When a (001) film of Ni$_5$SnAs$_2$ (approximately 11 Å thick, indexed in the ordered unit cell, with Sb on the outermost As sites) is calculated with AM05, the work function φ is 4.45 eV.

When Y$_4$PdAg$_2$Ga(10$\bar{1}$0) (space group R$\bar{3}$m) (film thickness 5.8 Å) is calculated with DFT-HSE06, the work function φ is 3.24 eV.

When LaPdGa$_2$Si(100) (space group Imm2) (film thickness 4.2 Å) is calculated with DFT-HSE06, the work function φ is 3.85 eV.

When Ir$_2$Si(100) (space group Pnma) (film thickness 7.9 Å) is calculated with DFT-r2SCAN, the work function φ is 4.98 eV.

We ran DFT-r2SCAN on the (100) surface of MnCoNi2 (space group I4/mmm) (3.5 Å film) and found that its work function φ is 4.32 eV.

We ran DFT-r2SCAN on TiMn$_2$Ga$_5$(100) (space group I4/mmm) (film thickness 3.8 Å) (remark: doubtful) and found that its work function φ is 4.38 eV.

We ran DFT-PBEsol on CaPtZn$_3$(110) (space group Cmcm) (film thickness 20.5 Å) and found that its work function φ is 4.01 eV.

When the (100) surface of NbRhNi (space group Amm2) (9.6 Å film) is calculated with DFT-r2SCAN, the work function φ is 4.44 eV.

We ran r2SCAN+rVV10 on the (11-20) surface of Sr2NiCu3Si2 (space group P3m1) (8.1 Å film) and found that its work function φ is 3.42 eV.

When the (101) surface of Nb5Pd4Au (space group P4/mmm) (11.1 Å film) is calculated with DFT-HSE06, the work function φ is 4.14 eV.

When Y$_4$Ga$_2$N(001) (space group I4/mmm) (film thickness 14.8 Å) is calculated with DFT-HSE06, the work function φ is 2.86 eV.

We ran r2SCAN+rVV10 on VCo$_3$(0001) (space group R$\bar{3}$m) (film thickness 8.0 Å) (remark: doubtful) and found that its work function φ is 4.98 eV.